DFT results

## H atom transfer from adsorbed CH3N(CH3)CH2CHN(CH2)CH3 to the Si-terminated NiSi2(111) surface, leaving CH3N(CH3)CH2CHN(CH2)CH2*
harmonic transition-state theory on optB88-vdW//rev-vdW-DF2 results
remark: the same calculation in rev-vdW-DF2 missed its lab check on barriers; the barrier may be too low, as DFT didn't follow the whole path
log10 of the forward rate constant in s⁻¹ (200 °C): 4.8
log10 of the forward rate constant in s⁻¹ (300 °C): 6.2
log10 of the forward rate constant in s⁻¹ (400 °C): 7.2
log10 of the backward rate constant in s⁻¹ (300 °C, per site at unit coverages): 3.1

## Si-H bond cleavage in Si(GeH3)2(OH)-H (SiGe cluster model) by aqueous OH⁻, associative pathway, 3 additional explicit waters, etchant concentration 1 mol/L
LC-ωPBE-D3(BJ)/SMD//B3LYP-D4 results
remark: this method missed its lab check; in ωB97M-V/SMD it lies below a neighboring minimum, so is no barrier from that side
Gibbs energy of the third transition state relative to the separated reactants (H transfer, 25 °C): 31.7 kJ/mol

## 4H-SiC, interstitial Co atom (Co_i)
DD-RSH-CAM results
remark: a lower state may be missing; less sure for a partly filled d or f shell; this method missed its lab check
transition level above valence band (+2/+1): 0.64 eV
transition level below conduction band (+2/+1): 2.70 eV
transition level above valence band (+1/-1): 3.10 eV
transition level below conduction band (+1/-1): 0.24 eV

## otherwise H-covered Ge(001)-2×1, with its top layer of Si, band of the Si-H stretch of SiH bonded to two Ge (one mode per cell) at the reacting site after the step Cl* + H* → HCl(g) (with both atoms from the first of two neighbouring top atoms that aren't dimerised (SiH-Cl and SiH-H); each site atom also has an outer H), computational cell 2.6 nm² in area
GGA-PBEsol results
remark: not checked against measurements; the product may have lower forms; rough, from few k-points
infrared intensity (per cell, summed over both in-plane directions): 1.1 km/mol

## amorphous InGaO_x (In/Ga = 3/1), O atom (bonded to 3 In at 2.05 to 2.13 Å), defect-free, melt-quenched sample 2
LAK on r2SCAN geometries results
remark: such values missed their lab check; a learned potential made the glass
quadrupole coupling C_Q of ¹⁷O: 2.04 MHz

## reaction Re(OH)2(g) + e⁻ → Re(OH)⁺(g) + OH(g) + 2e⁻
B2GP-PLYP-D3(BJ)//ωB97X-D3(BJ) results
remark: not checked against measurements; includes a large, rough spin-orbit shift; a ground state's spin is unsure
thermochemical threshold energy at 0 K: 12.39 eV

## rearranged amorphous Si3N4 with F and NH, recoil ejection of H from the surface, outermost H coordinated to 1 N of the surface, kicked straight out along the normal, lateral cell area 1.16 nm², 0 K
HSE06 on r2SCAN geometries results
remark: not checked against measurements; a learned potential made the glass
frozen-atom removal energy (to take neutral H far away with every atom frozen): 5.16 eV

## La substituting for Hf paired with an O vacancy at the 180° domain wall on (010) in polar orthorhombic (Pca2₁) Hf0.5Zr0.5O2, with the tetragonal pattern reversed and the polar layers in register, which is locally Pbca, cations ordered in planes that alternate along c, charge +1, defect at (0, 0, 0) and (-0.25, -0.25, -0.25) of the non-polar parent's cell, 3-fold O site, one defect per 53 Å² of wall
PBEsol on r2SCAN+rVV10 geometries results
remark: not checked against measurements; uncorrected for its images' field, which can attract the wall
binding energy to the wall (positive if they attract): -0.019 eV
size of its energy difference between the two domains: 1.195 eV

## adsorbed NO on Al/Ir-terminated IrAl(110)
rev-vdW-DF2 results
remark: this method missed its lab check
adsorption energy (negative if bound): -2.01 eV
formation energy (against NH3(g), H2O(g) and H2(g)): 2.21 eV

## single Co atom adsorbed on Mo(100)
transition-state theory on PBEsol results
remark: the same calculation in r2SCAN+rVV10 missed its lab check on barriers; functionals disagree on its spin
rate per path of hopping in the second easiest direction (25 °C): 1.2e-10 s⁻¹
rate per path of hopping in the second easiest direction (100 °C): 4.1e-06 s⁻¹
rate per path of hopping in the second easiest direction (250 °C): 0.59 s⁻¹
rate per path of hopping in the second easiest direction (400 °C): 430 s⁻¹

## amorphous In-Ga-Zn oxide (In:Ga:Zn = 1:1:4), O atom (bonded to 2 In and 2 Zn; 2.73 Å from the defect) at interstitial H (charge -1; as H on metal; nearest metals Zn at 1.6 Å, Zn at 2.0 Å, Zn at 2.5 Å, Zn at 2.7 Å and Zn at 3.1 Å)
HSE06 on r2SCAN geometries results
remark: such values missed their lab check; a learned potential made the glass; usually not the lowest form at this charge
quadrupole coupling C_Q of ¹⁷O: -2.24 MHz

## hydroxylated monoclinic ZrO2(-111), with 4.5 bridging OH per nm², carrying the product of O-H* + RuCp2 → O-Ru(C5H5)* + CpH, reaction Ru(C5H5)* + H2 → RuH(C5H5)* + H* (with that H on an atom that held the fragment), 1.33 nm² of surface per supercell
optB88-vdW//r2SCAN+rVV10 results
remark: not checked against measurements; the precursor's own reaction is doubtful
reaction energy (from the separated reactants to the adsorbed products): -0.43 eV

## anatase TiO2 [I41/amd], Pt on Ti's site
DD-RSH-CAM results
remark: a further charge may be stable
lowest stable charge: -2 e

## perovskite SrTiO3:Hf (6 Hf_Ti per 8 f.u.), SQS, no configurational averaging, zero stress, space group: P21, pseudocubic axes: a ≤ b ≤ c
r2SCAN+rVV10 results
remark: not checked against measurements; omits the quantum motion that keeps real SrTiO3 non-polar; includes local shifts around the defects
mean polar displacement of Ti along a: 0.000 Å
mean polar displacement of Ti along b: 0.000 Å
mean polar displacement of Ti along c: 0.127 Å

## the reaction Sc(CH3)Br2* → ScBr2* + CH3* on Al/Sc-terminated Al3Sc(111)
optB88-vdW//rev-vdW-DF2 results
remark: this method puts whole depositions too far uphill
reaction energy (each species adsorbed separately): 0.16 eV

## substitutional O at a site 4.6 Å below the W(100) surface, O displaced from the lattice site after relaxation
BEEF-vdW on rescaled rev-vdW-DF2 geometries results
remark: the same calculation in rev-vdW-DF2 missed its lab check on pure metals
substitution energy (O taken from gaseous H2O minus H2, W returned to solid W): 3.67 eV

## gas-phase dissociative ionization e⁻ + GaMe2(iBu) → GaMe2 + iBu⁺ (rearranged) + 2 e⁻
PBE0-D3(BJ)//ωB97X-D3(BJ) results
remark: not checked against measurements
thermochemical threshold energy at 0 K: 9.41 eV

## CuAl [C2/m], (110) surface, outer planes as cut: Al/Al/Cu/Al at depths of 0.0/0.5/0.9/1.3 Å, axes: 12.1 × 4.1 × 6.9 Å
optB88-vdW//rev-vdW-DF2 results
remark: not checked against measurements
surface energy (at mid-range chemical potentials): 1.46 J/m²

## reaction SeH(NH2)(g) → Se(NH2)(g) + H(g)
r2SCAN-D4//ωB97X-D3(BJ) results
remark: not checked against measurements
bond dissociation energy at 0 K: 2.72 eV

## N,N'-dimethylacetamidinate adsorbates on the Al/Co-terminated CoAl(110) surface, 1.6 nm² cell, Me-amd: N,N'-dimethylacetamidinate
rev-vdW-DF2 results
remark: not checked against measurements; the program warned about an electronic state
mean formation energy per adsorbate (1.3 per nm², against CH4(g), NH3(g) and H2(g)): 2.81 eV

## amorphous InGaZnO4 (cooled at 3 K/ps), O atom (bonded to 2 In and 1 Ga at 1.84 to 2.15 Å), defect-free, quenched sample 3
r2SCAN meta-GGA results
remark: such values missed their lab check; a learned potential made the glass
quadrupole coupling C_Q of ¹⁷O: 5.21 MHz
field-gradient asymmetry η: 0.24

## reaction NiCp2* → Ni(cyclo[CCHCHCHCH])(Cp)* + H* on Ni/Si-terminated NiSi(111) precovered with 1.3 (Cp) per nm², slab area 1.54 × 10⁻¹⁴ cm² per cell
rev-vdW-DF2 results
remark: this method missed its lab check on clean surfaces' barriers; any barrier to entering the layer is left out
energy of the transition state relative to the gas-phase reactant: -0.69 eV

## LaIr4B4 [P42/n], r2SCAN structure
r2SCAN + Boltzmann transport with a constant mean free path results
remark: this method missed its lab check; so anisotropic that a polycrystal's value can lie far from the mean
apparent carrier density from the size of the mean Hall coefficient at 295 K: 0.703 ×10²² cm⁻³
Hall mobility at 295 K per nm of mean free path: 2.98 cm²/(V s)

## wz-GaN:Be,Si with 25% Be and 25% Si as percentages of all cation sites, fully relaxed, single Ga24Be12Si12N48 SQS
GGA-PBEsol results
remark: the same calculation in r2SCAN+rVV10 missed its lab check
optical permittivity perpendicular to c: 5.29
optical permittivity along c: 5.47

## gaseous Sn(vinyl), name: vinyltin
ωB97X-D3(BJ) results
Sn-C distance (center to ligand): 2.157 Å

## CoCl2 (10-14), reaction Co* + 2 Cl* + Hacac(g) → Co vacancy + CoCl(acac)(g) + HCl(g) at a top Co atom (originally bonded to 5 Cl), periodic surface cell, 1.49 nm² in area
RPBE//r2SCAN+rVV10 results
remark: r2SCAN+rVV10 missed its lab check on which materials etch
overall reaction energy per atom removed: 0.73 eV

## Cr(C3H4N2)(H2O)5³⁺ (aq), octahedral, quartet, ligand bound by 1 ring N, protonated at ring N; ligand, in any protonation state: imidazole
ωB97M-V/SMD//B3LYP-D4 with no outer waters results
Wiberg bond order from Cr to the ligand's ring N: 0.47
lowest Wiberg bond order from Cr to water: 0.31
highest Wiberg bond order from Cr to water: 0.36

## first intermediate in the aqueous cleavage of the Si-Si bond of SiF2-Si on an edge of a ten-atom cage cut from silicon and capped with H, as on a (100) face (a cluster model of silicon) by OH⁻, 3 further explicit waters, etchant at 1 mol/L, associative path; at this point: adduct
ωB97M-V/SMD//B3LYP-D4 results
Si-Si Wiberg bond order (bond to the leaving group): 0.88
intrinsic atomic orbital charge on the central Si: 1.23 e
intrinsic atomic orbital charge on the leaving Si: -0.04 e
Si-O Wiberg bond order (new bond): 0.70

## Ru(0001) with one hcp-bound O atom per four top-layer Ru atoms (2×2 periodicity), surface Ru atom (bonded to 9 Ru, and to C of the adsorbate; 1.2 Å below the adsorbate-free surface's top heavy atom) beside reacted HfCp2Me2 (split into C11H13Hf (on O) and CH3 (on Ru)), θ = 0.99 nm⁻²
r2SCAN ΔSCF on r2SCAN+rVV10 geometries results
remark: its lab check passed, but had no case like this; other products may be lower
core-level Ru 3d5/2 binding energy (from the Fermi level, calibrated to one measured line): 279.65 eV
core-level Ru 3d5/2 binding-energy shift (relative to the substrate's own line): -0.35 eV
initial-state part of the Ru 3d5/2 shift (relative to the substrate's own line): -0.32 eV
final-state (screening) part of the Ru 3d5/2 shift (relative to the substrate's own line): -0.03 eV

## zero-bias MIM junction of FE Hf0.5Zr0.5O2(111) (Pca2_1) with Ru(0001) on both sides, 6 cation planes thick, ordered alloy, hcp Ru strained to fit the film, abrupt single-domain model, polarization counted from cubic fluorite, with Al in place of all the outermost cations and 1/2 O removed for each outermost cation at its top interface, polarized toward the top interface
PBEsol with a finer k-mesh on r2SCAN+rVV10 geometries results
remark: the same calculation in HSE06 missed its lab check
electron barrier (interface that the polarization points away from): 1.54 eV
electron barrier (interface that the polarization points toward): 1.55 eV
hole barrier (interface that the polarization points away from): 2.51 eV
hole barrier (interface that the polarization points toward): 2.50 eV

## adsorbed O atom on the bare (110) surface of NiAl, θ = 1.08 nm⁻²
r2SCAN+rVV10 results
deformation energy of the surface: 0.19 eV
interaction energy of the deformed adsorbate and surface: -6.30 eV
nonlocal dispersion term of the adsorption energy: -0.08 eV
zero-point energy change on adsorption: 0.08 eV
highest harmonic wavenumber of the adsorbate: 637 cm-1

## vapor-phase conversion of WOF4 and AlH3 into WH(O)F3 and AlH2F by exchange of ligands
ωB97M-V//ωB97X-D3(BJ) results
Eckart tunneling factor at the highest transition state (100 °C): 1
Eckart tunneling factor at the highest transition state (200 °C): 1
Eckart tunneling factor at the highest transition state (300 °C): 1
Eckart tunneling factor at the highest transition state (400 °C): 1